Simulation summary

GGA-PBEsol gives Cs2PdH6 (space group Fm-3m) (remark: without LO-TO splitting) a maximum zone-center phonon frequency (no LO-TO splitting) of 1946 cm⁻¹.

SOGGA predicts that K5H4Cl (space group Immm) has a B_0 of 15 GPa.

HSE06 hybrid DFT gives MgRuIrGe (space group F-43m) a lowest optical-branch frequency at the BZ center (negative for an imaginary mode) of 170.9 cm⁻¹.

rev-vdW-DF2 gives Rh4CuAl5 (space group P4/mmm) a mean density of states in a window of roughly ±0.2 eV centred on E_F of 0.240 states/eV per atom.

GGA-PBEsol predicts that CaInGe (space group C2/m) has a longitudinal sound velocity v_l (polycrystalline) of 3.826 km s⁻¹, a speed of sound (shear waves, polycrystal) of 2.012 km s⁻¹ and an elastic-constant Debye temperature T_D of 233.0 K.

GGA-PBEsol gives AuGaS2 (space group R-3m) (lattice parameters set to AuAlS2 values) a calculated smallest direct gap of 1.389 eV.

r2SCAN meta-GGA predicts that 9R-barium metasilicate (+1.2% biaxial strain parallel to (11-20)) has a strain energy of 3.669 meV per atom and an average in-plane normal stress (+ tensile, − compressive) of 4.046 GPa.

DFT-LDA predicts that Sn2S3Te (space group P3m1) has a mean density of states in a window of roughly ±0.2 eV centred on E_F of 0.294 states/eV per atom.

HSE06 hybrid DFT gives TaMo4 (space group I4/mmm) a mean density of states in a window of roughly ±0.2 eV centred on E_F of 0.305 states/eV per atom.

r2SCAN+rVV10 gives AgBTeSe (space group I212121) (remark: doubtful) a directionally averaged hole effective mass (harmonic mean) of 0.281 m0.

GGA-PBEsol predicts that Mg4ZnSe2Te3 (space group R3m) (remark: without LO-TO splitting) has a maximum zone-center phonon frequency (no LO-TO splitting) of 315 cm⁻¹.

r2SCAN meta-GGA gives AlGaTe5 (space group I-4) a mean atomic volume of 33 Å3/atom.